{"formula": "reactant complex of the gas-phase reaction MoOF4 + cyclo[NHSiH2NHSiH2] → Mo(cyclo[NSiH2NHSiH2])(OH)F4", "case": "singlet; second reactant: a molecular model of a silazane ring of two Si; surface modeled: silicon nitride", "xc": "ωB97X-D3(BJ)", "total Hirshfeld charge of the reactant 1 fragment [e]": -0.20}
{"formula": "intermediate of the gas-phase ligand exchange WOCl4 + Al(N(CH3)2)3 → WO(N(CH3)2)Cl3 + Al(N(CH3)2)2Cl", "case": "singlet, with both the reactant and the product bonds", "xc": "ωB97X-V", "total Hirshfeld charge of the reactant 1 fragment [e]": 0.02}
{"formula": "reactant complex of the gas-phase reaction Zr(N(CH3)2)4 + cyclo[NHSiH2NHSiH2] → Zr(NHSiH2NHSiH2N(CH3)2)(N(CH3)2)3", "case": "singlet; second reactant: a molecular model of a silazane ring of two Si; surface modeled: silicon nitride", "xc": "ωB97X-D3(BJ)", "total Hirshfeld charge of the reactant 1 fragment [e]": 0.12}
{"formula": "reactant complex of the gas-phase oxidative addition MoCp(CO)(NO) + HI → MoHCpI(CO)(NO)", "case": "singlet state", "xc": "ωB97X-D3(BJ)", "total Hirshfeld charge of the reactant 1 fragment [e]": -0.19}
{"formula": "product complex of the gas-phase abstraction Ni(tmeda)Cl2 + SiH3 → Ni(tmeda)Cl + SiH3Cl", "case": "doublet; tmeda: tetramethylethylenediamine", "xc": "ωB97X-V", "total Hirshfeld charge of the reactant 1 fragment [e]": -0.10, "fragment spin population of reactant 1": 0.97}
{"formula": "pre-reaction complex of the gas-phase addition RuOF4 + H2O → Ru(OH)2F4", "case": "singlet state", "xc": "ωB97X-V", "total Hirshfeld charge of the reactant 1 fragment [e]": -0.15}
{"formula": "reactant complex (RC) of MoO2Br2(g) + cyclo[NHSiH2NHSiH2](g) → MoO2(NHSiH2NHSiH2Br)Br(g)", "case": "singlet; second reactant: a molecular model of a silazane ring of two Si; surface modeled: silicon nitride", "xc": "ωB97X-D3(BJ)", "total Hirshfeld charge of the reactant 1 fragment [e]": -0.20}
{"formula": "reactant complex of the gas-phase oxidative addition CoCp(CO) + SiH2Cl2 → Co(SiH2Cl)CpCl(CO)", "case": "on the triplet surface", "xc": "ωB97X-V", "total Hirshfeld charge of the reactant 1 fragment [e]": -0.08, "fragment spin population of reactant 1": 1.95}
{"formula": "Ru(C6H6)···Si(OH)4 precursor complex en route to RuH(OSi(OH)3)(C6H6) in the gas phase", "case": "triplet; second reactant: a molecular model of a silanol, in a model with no Si-H; surface modeled: silica", "xc": "ωB97X-D3(BJ)", "total Hirshfeld charge of the reactant 1 fragment [e]": -0.01, "fragment spin population of reactant 1": 1.94}
{"formula": "reactant-side complex (gas-phase protolysis, RhCl3 + N2H4 → Rh(NH2NH)Cl2 + HCl)", "case": "singlet state", "xc": "ωB97X-D3(BJ)", "total Hirshfeld charge of the reactant 1 fragment [e]": -0.59}
{"formula": "intermediate in the gas-phase oxidative addition of H2 to RhCl3 to give RhH2Cl3", "case": "singlet, with both the reactant and the product bonds", "xc": "ωB97X-D3(BJ)", "total Hirshfeld charge of the reactant 1 fragment [e]": -0.10}
{"formula": "product complex of the vapor-phase ligand redistribution MoOF4 + AlH3 → MoH(O)F3 + AlH2F", "case": "singlet state", "xc": "ωB97X-V", "total Hirshfeld charge of the reactant 1 fragment [e]": -0.31}
{"formula": "reactant complex (RC) of WCl5(g) + cyclo[NHSiH2NHSiH2](g) → W(NHSiH2NHSiH2Cl)Cl4(g)", "case": "doublet; second reactant: a molecular model of a silazane ring of two Si; surface modeled: silicon nitride", "xc": "ωB97X-D3(BJ)", "total Hirshfeld charge of the reactant 1 fragment [e]": -0.15, "fragment spin population of reactant 1": 0.98}
{"formula": "intermediate in the gas-phase ligand-exchange reaction WOF4 + Al(CH3)3 → WO(CH3)F3 + Al(CH3)2F", "case": "singlet, with both the reactant and the product bonds", "xc": "ωB97X-V", "total Hirshfeld charge of the reactant 1 fragment [e]": 0.02}
{"formula": "product complex for the gas-phase abstraction reaction RuCl4 + SiH3 → RuCl3 + SiH3Cl", "case": "2S+1 = 2", "xc": "ωB97X-D3(BJ)", "total Hirshfeld charge of the reactant 1 fragment [e]": -0.32, "fragment spin population of reactant 1": 1.01}
{"formula": "reactant complex of the gas-phase reaction Zr(N(CH3)2)4 + cyclo[NHSiH2NHSiH2] → Zr(cyclo[NSiH2NHSiH2])(N(CH3)2)3 + HN(CH3)2", "case": "singlet; second reactant: a molecular model of a silazane ring of two Si; surface modeled: silicon nitride", "xc": "ωB97X-D3(BJ)", "total Hirshfeld charge of the reactant 1 fragment [e]": 0.08}
{"formula": "intermediate of the gas-phase oxidative addition Ru(cymene) + H2 → RuH2(cymene)", "case": "triplet, with both the old and the new bonds; cymene: p-cymene", "xc": "ωB97X-D3(BJ)", "total Hirshfeld charge of the reactant 1 fragment [e]": 0.03, "fragment spin population of reactant 1": 1.89}
{"formula": "reactant complex (RC) of MoOF4(g) + cyclo[NHSiH2NHSiH2](g) → MoO(NHSiH2NHSiH2F)F3(g)", "case": "singlet; second reactant: a molecular model of a silazane ring of two Si; surface modeled: silicon nitride", "xc": "ωB97X-D3(BJ)", "total Hirshfeld charge of the reactant 1 fragment [e]": -0.13}
{"formula": "intermediate in the gas-phase ligand-exchange reaction MoF5 + Al(CH3)2Cl → MoClF4 + Al(CH3)2F", "case": "doublet, with both the old and the new bonds", "xc": "ωB97X-V", "total Hirshfeld charge of the reactant 1 fragment [e]": -0.02, "fragment spin population of reactant 1": 0.97}